| crystal | symmetry | case | functional | result |
|---|---|---|---|---|
| Ir | Fm-3m | Cu-C pair (Cu on Ir's site and interstitial C), 108-atom host supercell | DFT-r2SCAN | Cu–C separation in the most stable configuration found 2.04 Å |
| gaseous Cu(C2H4)⁺ | - | singlet, cation of: (ethylene)copper | ωB97X-D3(BJ) | Cu–C distance (center to ligand) 2.129 Å |